Computed values

rhombohedral SrTi2ZrO6 in No. 155 by SevenNet-l3i5 (machine-learned potential) => minimum optical phonon frequency ω_min at the Γ point (imaginary modes negative) -197.3 cm-1
HfCo2NiSi4 in Pm by SevenNet-0 (machine-learned potential) => minimum optical phonon frequency ω_min at the Γ point (imaginary modes negative) 85.48 cm-1